Simulation summary

| formula | symmetry | functional | remark | energy of formation [eV per atom] |
|---|---|---|---|---|
| PdZrMoSe6 (palladium zirconium molybdenum selenide) | Cm | rVV10 | - | -0.61 |
| MgCd3Zn2Te6 (magnesium cadmium zinc telluride) | Cm | PET-OMat-S (machine-learned potential) | - | -0.52 |
| SrMgZnGe2 (strontium magnesium zinc germanide) | I-4m2 | DFT-r2SCAN | - | -0.47 |
| ScRuIn intermetallic | I4mm | DFT-PBEsol | - | -0.44 |
| Li2MgNi3H9 | P-3m1 | RPA@r²SCAN | - | -0.16 |
| Cu7Au intermetallic | P-6m2 | PET-MAD-S 1.6 (machine-learned potential) | - | 0.01 |
| YBiO3 (yttrium bismuth oxide) | R3c | DFT-r2SCAN | - | -2.59 |
| CaMg5Ag2 | Immm | DFT-HSE06 | doubtful: it includes the strain energy of another functional's geometry | -0.13 |